Calculated properties

HSE06 gives monoclinic GaAlO3 in C2/m, no. 12 a net magnetic moment μ of 0.0 μB per atom.
r²SCAN predicts that LiBF4 in I41/amd has a net magnetic moment μ of 0.0 μB per atom.
r²SCAN+rVV10 gives tetragonal Na2SnBi in P4/mmm, no. 123 an energy width ΔE of the transparent range above the lowest plasmon resonance of 0.02 eV, a spectral width of the hyperbolic region of 1.15 eV, a CIE 1976 a,b chroma of 3, a lightness index L* of 87, a color coordinate a* of -1 and a b* component in CIE L*a*b* color space of -3.
r²SCAN+rVV10 gives rhombohedral Ba2Pt in R-3m, no. 166 a spectral width of the hyperbolic region of 0.00 eV, a CIE 1976 a,b chroma of 25, a lightness index L* of 68, a color coordinate a* of -10, a b* component in CIE L*a*b* color space of 23 and a lowest plasma energy E_p over electric-field directions of 2.59 eV.